r²SCAN+rVV10 gives Sc substituting for W in free-standing monolayer 2H-WSe<sub>2</sub> (remark: a lower bound, as the guest's own compounds aren't counted; not checked against measurements) an uncharged-defect formation energy (W-rich, μ_Sc from bulk hcp Sc) of -0.70 eV and an uncharged-defect formation energy (Se-rich, μ_Sc from bulk hcp Sc) of -2.32 eV.
rev-vdW-DF2 predicts that substitutional C on the Se site in freestanding 1T-PtSe<sub>2</sub> monolayer (remark: depends on the cell's size; not checked against measurements) has a formation energy when neutral (from graphite and solid Se) of 3.59 eV.
rev-vdW-DF2 predicts that free-standing InSe monolayer with I at the Se site (remark: depends on the cell's size; its spin or shape changed in this method; a lower bound, as the guest's own compounds aren't counted; not checked against measurements) has a formation enthalpy of the neutral defect in the In-rich limit, with the I chemical potential set by solid I of 0.17 eV and a formation enthalpy of the neutral defect in the Se-rich limit, with the I chemical potential set by solid I of 1.06 eV.
r²SCAN+rVV10 gives substitutional Mn–Se vacancy complex, with Mn at the Mo site, in freestanding monolayer 2H-MoSe<sub>2</sub> (remark: a lower bound, as the guest's own compounds aren't counted; not checked against measurements) a formation energy of the neutral defect (Mo-rich, Mn from α-Mn) of 2.53 eV and a formation energy of the neutral defect (Se-rich, Mn from α-Mn) of 1.51 eV.
rev-vdW-DF2 predicts that Ni substituting for S in free-standing monolayer 2H-WS<sub>2</sub> (remark: not checked against measurements) has a formation energy when neutral (from fcc Ni and α-S) of 3.39 eV.
r²SCAN+rVV10 gives free-standing GaTe monolayer with O at the Te site (remark: a lower bound, as the guest's own compounds aren't counted; not checked against measurements) an E<sub>form</sub> of the neutral defect, Ga-rich, O reference: O<sub>2</sub> gas of -2.21 eV and an E<sub>form</sub> of the neutral defect, Te-rich, O reference: O<sub>2</sub> gas of -1.49 eV.
rev-vdW-DF2 gives an adatom of Y on free-standing monolayer 2H-MoTe2 (remark: not checked against measurements) a ΔH<sub>f</sub> for q = 0 with hcp Y as the reservoir of 2.33 eV.
rev-vdW-DF2 gives substitutional Co on the Hf site in freestanding 1T-HfS<sub>2</sub> monolayer (remark: a carrier spreads over the cell; its spin or shape changed in this method; not checked against measurements) a formation energy when neutral (from hcp Co and hcp Hf) of 5.24 eV.
rev-vdW-DF2 predicts that Bi substituting for S in free-standing monolayer 2H-MoS<sub>2</sub> (remark: a lower bound, as the guest's own compounds aren't counted; not checked against measurements) has a formation enthalpy of the neutral defect in the Mo-rich limit, with the Bi chemical potential set by solid Bi of 1.17 eV and a formation enthalpy of the neutral defect in the S-rich limit, with the Bi chemical potential set by solid Bi of 2.51 eV.
rev-vdW-DF2 gives S on Se's site in free-standing monolayer PdSe2 (pentagonal) (remark: not checked against measurements) a formation energy when neutral (from α-S and solid Se) of -0.05 eV.
DFT-HSE06 predicts that an adatom of Pd on free-standing monolayer PdS2 (pentagonal) (remark: a hybrid suits the metal reservoir poorly; not checked against measurements) has a formation enthalpy of the neutral defect with respect to fcc Pd of 1.35 eV, a formation energy of the neutral defect under S-rich conditions of 2.64 eV and a formation energy of the neutral defect under Pd-rich conditions of 1.35 eV.
rev-vdW-DF2 gives an adatom of Bi on free-standing monolayer h-BN (remark: not checked against measurements) an E<sub>form</sub> of the neutral state, Bi-rich limit (μ_Bi = bulk Bi) of 2.60 eV.
DFT-HSE06 gives substitutional Cl on the S site in freestanding 1T-SnS<sub>2</sub> monolayer (remark: depends on the cell's size; not checked against measurements) a formation energy in the neutral charge state with gas-phase Cl<sub>2</sub> and α-S as references of 0.08 eV.
r²SCAN+rVV10 predicts that Ni atom adsorbed on the surface of a freestanding 1T-SnSe<sub>2</sub> monolayer (remark: not checked against measurements) has a formation enthalpy of the neutral defect with respect to fcc Ni of 0.34 eV.
DFT-HSE06 predicts that C_S in free-standing puckered monolayer SnS (remark: not checked against measurements) has a formation energy when neutral (from graphite and α-S) of 4.67 eV.
DFT-HSE06 gives F atom adsorbed on the surface of a freestanding 1T-HfSe<sub>2</sub> monolayer (remark: depends on the cell's size; not checked against measurements) a defect formation energy in the neutral charge state, with the chemical potential set by F<sub>2</sub> gas of -1.83 eV.
rev-vdW-DF2 gives Sb_P in free-standing monolayer phosphorene (remark: not checked against measurements) a formation energy when neutral (from solid Sb and black P) of 0.40 eV and a formation energy when neutral (with P from the monolayer itself and the rest from the elements) of 0.50 eV.